gaseous MgCl, name: magnesium monochloride | ωB97X-D3(BJ) | internuclear separation R(Mg–Cl): 2.204 Å